First-principles data

Ag2Cd2I3Cl3 (space group Cm) / DFT-LDA / energy of mixing from AgCdCl3 and AgCdI3 in the C2/m structure: 30.75 meV/atom
HfZrV2Ge2 (space group I4mm) / MACE-MPA-0 (machine-learned potential) / shear modulus (Hill average): 70.84 GPa / Young's modulus (Hill average): 182.3 GPa / elastic constant C11: 181.5 GPa / elastic constant C12: 125.0 GPa / elastic constant C13: 102.6 GPa / elastic constant C33: 271.5 GPa
In2GaAlSb3As (space group P1) / MACE-MPA-0 (machine-learned potential) / volume: 31.1 Å³ per atom
GeHf2Te3 (space group P-3m1) / WC / density of states within about 0.2 eV of the Fermi level: 0.710 states/eV per atom